First-principles data

## L12 Pt3Ge (Pm-3m)
vdW-DF-cx results
lowest Γ-point phonon frequency excluding acoustic modes (imaginary reported as negative): 67.87 cm⁻¹

## Ge2STe (R3m)
rVV10 results
lowest Γ-point phonon frequency excluding acoustic modes (imaginary reported as negative): 58.72 cm⁻¹

## orthorhombic GaGe2InSr2Zn4 (Amm2), on the lattice of Sr2Zn4AlGaGe2
PBEsol results
lowest Γ-point phonon frequency excluding acoustic modes (imaginary reported as negative): 56.76 cm⁻¹

## tetragonal Al2Co3Tl (P4/mmm), on the lattice of Co3GeAl2
PBEsol results
lowest Γ-point phonon frequency excluding acoustic modes (imaginary reported as negative): 124.0 cm⁻¹